{"compound": "inverse spinel Zn2SnO4", "space_group": "P4122", "system": "B substitutional on O, 8d lattice site, coordination shell of 2 zinc and 2 tin atoms, mean neighbour distance 2.11 Å", "method": "r²SCAN", "Bader charge of the B atom in charge state +5 [e]": 2.40, "Bader charge of the B atom in charge state +3 [e]": 2.40}